Crystal, Symmetry, Case, Functional, Remark, Result
amorphous In-Ga-Zn-O (In:Ga:Zn = 1:4:1), -, "Ga atom (bonded to 4 O; 3.80 Å from the defect) at an O vacancy holding one H (charge +1; as H on metal; the missing O was bonded to 2 Ga and 1 Zn; nearest metals Zn at 1.6 Å, Ga at 1.7 Å, Ga at 3.1 Å, Ga at 3.1 Å and Ga at 3.3 Å)", r2SCAN, such values missed their lab check; a learned potential made the glass, ⁷¹Ga quadrupolar coupling constant C_Q 23.6 MHz; quadrupole asymmetry parameter η 0.58
wurtzite AlN, -, "missing aluminum atom adjacent to a zinc substitutional on aluminum, charge -1, spin 3/2, about Cs symmetry, nucleus: N with 2 Al at 1.83 to 1.84 Å and 1 Zn at 1.97 Å, with the most spin", r²SCAN on HSE06 geometries, in a test radical the isotropic part was over 25% off the all-electron value, ¹⁴N isotropic hyperfine coupling constant 17.8 MHz; ¹⁴N dipolar HFCC A_dip (A∥ = A_iso + 2A_dip) 11.6 MHz
Al₇InN₈, "Cm, No. 8", "gold substitutional on indium, chemically ordered alloy", r2SCAN, -, "minimum Au–N interatomic distance in charge state +2 2.05 angstrom; Au displacement from the ideal lattice site, charge state +2 0.04 angstrom; minimum Au–N interatomic distance in charge state +1 2.11 angstrom; Au displacement from the ideal lattice site, charge state +1 0.02 angstrom; minimum Au–N interatomic distance in charge state 0 2.09 angstrom; Au displacement from the ideal lattice site, charge state 0 0.16 angstrom"
"fluorinated anatase TiO2(101), with 5.2 terminal F and 5.2 bridging F per nm²", -, "recoil ejection of F from the surface, outermost F coordinated to 1 Ti of the surface, kicked straight out along the normal, lateral cell area 1.16 nm², 0 K", PBEsol on r²SCAN geometries, not checked against measurements, rigid dissociation energy for loss of neutral F (no atoms relaxed) 5.87 eV
gaseous Ta(iPr)F4, -, name: tetrafluoro(isopropyl)tantalum, G0W0@ωB97X-D3(BJ)//ωB97X-D3(BJ), not checked against measurements, "binding energy of occupied level 7, counted from the highest, with levels of like energy grouped 15.1 eV; binding energy of occupied level 8, counted from the highest, with levels of like energy grouped 15.6 eV; binding energy of occupied level 9, counted from the highest, with levels of like energy grouped 15.8 eV; binding energy of occupied level 10, counted from the highest, with levels of like energy grouped 15.9 eV; binding energy of occupied level 11, counted from the highest, with levels of like energy grouped 16.4 eV; binding energy of occupied level 12, counted from the highest, with levels of like energy grouped 16.6 eV"
gas-phase ion-pair formation e⁻ + SiCl3(OtBu) → SiCl3⁻ + OtBu⁺ (rearranged) + e⁻, -, -, CCSD(T)//ωB97X-D3(BJ), not checked against measurements, thermodynamic threshold energy at 0 K 8.22 eV
monoclinic HfO2, P21/c, "Sn on Hf's site next to interstitial Li, net spin 0 μB at charge +1 and 1 μB at charge 0", HSE06, one charge is never the lowest (negative U); such energies were too low in their lab check, vertical absorption energy for exciting an electron from the defect at charge 0 to the conduction band 2.55 eV
In on Hf's site near the interface of amorphous HfO2 on amorphous InGa3Zn2O8, -, "1.8 Å into the amorphous HfO2 from interface 1, at a site bonded to 6 O", HISS, one site in one model; shallow levels aren't counted, energetically favored charge state with the Fermi level at the top of the valence band of amorphous InGa₃Zn₂O₈ 1 e; most stable charge state when EF lies at the CBM of a-InGa₃Zn₂O₈ -1 e